According to r²SCAN, zinc blende gallium(III) arsenide (F-43m) has a calculated direct band gap of 0.96 eV. In the lab, it shows a band gap of 1.43 eV (zincblende).

At the r2SCAN+rVV10 level, Y6Cu3I25 (Cm) (gap: HSE06, wavelength: 589, thickness: 500) shows a calculated Kane energy EP of the lowest direct interband transition of 0.00 eV.

According to r2SCAN+rVV10, trichloroborane (BCl3) (P63/m) has a net magnetic moment μ of 0.00 μB per atom.

At the r2SCAN+rVV10 level, RbCrCl3 (C2/m) shows a net magnetic moment μ of 0.00 μB per atom.

At the optB86b-vdW level, Bi2Ge2S5 (P-3m1) shows a ΔHf of -0.35 eV atom⁻¹.

At the PBEsol level, BaSi2B2O8 (P-3c1) shows a ΔHf of -2.85 eV atom⁻¹.

At the r2SCAN+rVV10 level, CsNa2P (Fm-3m) shows a ΔHf of -0.32 eV atom⁻¹.

According to r²SCAN, RbNaTe (Pnma) has an electronic part of the relative permittivity at the r²SCAN level of 4.06.

According to HSE06, RbFeZnAs2 (I-4m2) has a largest site-resolved magnetic moment of 3.57 Bohr magnetons and a saturation magnetization of 0.00 T.

According to r²SCAN, ytterbium nickel borocarbide (YbNi2B2C) (I4/mmm) has a ΔHf of -0.51 eV atom⁻¹.

According to PBE, YbAg3 (I4/mmm) has a net magnetic moment μ of 0.00 μB per atom.

At the r²SCAN level, LuNiAl4 (Cmcm) shows a net magnetic moment μ of 0.00 μB per atom.

According to r²SCAN, BaAg2Hg2O4 (P4/nbm) has a net magnetic moment μ of 0.00 μB per atom.

At the an independent-particle absorption spectrum (r2SCAN+D4, shifted to HSE06's gap) level, ThTe2Br2 (P-1) shows a high-frequency dielectric constant ε∞ in the independent-particle approximation of 5.78, a static birefringence Δn (IPA) of 0.383, a long-wavelength refractive index (IPA) of 2.40 and a calculated absorption onset offset E_onset − Eg of 0.11 eV.

According to the learned potential PET-MAD, at its own relaxed structure and not DFT's, PbHgI4 (Cm) has a MLFF-relaxed volume of 44.18 Å³/atom, a formation energy after relaxation with a machine-learned potential only of -0.543 eV atom⁻¹ and a ΔE_hull from MLFF-only structural relaxation of 29 meV atom⁻¹.

According to r²SCAN, lithium sodium sulfate (NaLiSO4) (I-4) has an electronic dielectric constant of 2.07, a lowest optical phonon frequency of 108 cm⁻¹, a maximum phonon frequency ω_max at Γ (with NAC) of 1200 cm⁻¹ and a polar coupling factor 1/ε(∞) − 1/ε(0) of 0.256.